First-principles data

With the study of adsorption in HSE06+D4 (starting from r2SCAN's structures), we obtain for orthorhombic Y2AuGe(001) surface (Amm2, orthorhombic) an adsorption energy of oxygen from HSE06 with the D4 dispersion correction of -1.43 eV.

Calculations on orthorhombic TiPt2(013) surface (Immm, orthorhombic) with the study of adsorption in HSE06+D4 (starting from r2SCAN's structures) yield an adsorption energy of oxygen from HSE06 with the D4 dispersion correction of -1.912 eV.

With the study of adsorption in HSE06+D4 (starting from r2SCAN+rVV10's structures), we obtain for the (102) surface of CdZnTe2 (I-42d) an adsorption energy of oxygen from HSE06 with the D4 dispersion correction of 2.00 eV, an adsorption energy of sulfur from HSE06 with the D4 dispersion correction of 0.57 eV and a difference in adsorption energies ΔE_ads(O) − ΔE_ads(S) from D4-corrected HSE06 of 1.43 eV.

Calculations on A15 Nb3Te(110) surface with the study of adsorption in HSE06+D4 (starting from r2SCAN's structures) yield an adsorption energy of oxygen from HSE06 with the D4 dispersion correction of -2.30 eV.

With the study of adsorption in HSE06+D4 (starting from r2SCAN+rVV10's structures), we obtain for monoclinic MgZn2Se3(010) surface (Cc, monoclinic) an adsorption energy of oxygen from HSE06 with the D4 dispersion correction of 1.85 eV, an adsorption energy of sulfur from HSE06 with the D4 dispersion correction of 0.47 eV and a difference in adsorption energies ΔE_ads(O) − ΔE_ads(S) from D4-corrected HSE06 of 1.382 eV.

Calculations on stannite CuZn2GaSe4(102) surface (I-42m, tetragonal) with the study of adsorption in HSE06+D4 (starting from r2SCAN's structures) yield an adsorption energy of oxygen from HSE06 with the D4 dispersion correction of 2.19 eV, an adsorption energy of sulfur from HSE06 with the D4 dispersion correction of 0.57 eV and a difference in adsorption energies ΔE_ads(O) − ΔE_ads(S) from D4-corrected HSE06 of 1.616 eV.

Calculations on the (001) surface of Ca6Pd5 (Immm) (slab: large) with the study of adsorption in HSE06+D4 (starting from r2SCAN's structures) yield an adsorption energy of oxygen from HSE06 with the D4 dispersion correction of -1.83 eV.

Calculations on the (001) surface of Nb3Pd (Cmmm) with the study of adsorption in HSE06+D4 (starting from r2SCAN's structures) yield an adsorption energy of oxygen from HSE06 with the D4 dispersion correction of -2.16 eV.

Calculations on rhombohedral CdAlSbSe(11-20) surface (R3m, rhombohedral) with the study of adsorption in HSE06+D4 (starting from r2SCAN+rVV10's structures) yield an adsorption energy of oxygen from HSE06 with the D4 dispersion correction of -0.15 eV, an adsorption energy of sulfur from HSE06 with the D4 dispersion correction of -0.48 eV and a difference in adsorption energies ΔE_ads(O) − ΔE_ads(S) from D4-corrected HSE06 of 0.329 eV.

Calculations on orthorhombic Sc5Ge2Sb2(100) surface (Cmce, orthorhombic) with the study of adsorption in HSE06+D4 (starting from r2SCAN's structures) yield an adsorption energy of oxygen from HSE06 with the D4 dispersion correction of -2.60 eV.

With the study of adsorption in HSE06+D4 (starting from r2SCAN's structures), we obtain for orthorhombic Nb4GaC2(130) surface (Cmcm, orthorhombic) an adsorption energy of oxygen from HSE06 with the D4 dispersion correction of -2.34 eV.

With the study of adsorption in HSE06+D4 (starting from r2SCAN's structures), we obtain for zinc-blende gallium nitride(110) surface (F-43m, cubic) an adsorption energy of oxygen from HSE06 with the D4 dispersion correction of 2.57 eV, an adsorption energy of sulfur from HSE06 with the D4 dispersion correction of -0.42 eV and a difference in adsorption energies ΔE_ads(O) − ΔE_ads(S) from D4-corrected HSE06 of 2.996 eV.